PBEsol on HSE06 geometries predicts that the N-Ca pair (N_O–Ca_Al) in α-Al₂O₃ (space group No. 167) (charge -1, spin 1/2, about C1 symmetry, nucleus: Al with 1 N at 1.86 Å and 5 O at 1.87 to 2.01 Å, 1.86 Å from the atom with the most spin) has a quadrupole coupling eQVzz/h of ²⁷Al of -9.30 MHz and a net spin on the atom (in its Voronoi cell) of 0.001 electrons.
DD-PBE0 on HSE06 geometries gives the N-Sc pair (Nᵢ–Sc_Al) in w-AlN (charge +1, spin 1, about Cs symmetry, nucleus: Al with 4 N at 1.83 to 1.86 Å, 1.83 Å from the atom with the most spin) a quadrupole coupling eQVzz/h of ²⁷Al of 11.5 MHz and a net spin on the atom (in its Voronoi cell) of 0.032 electrons.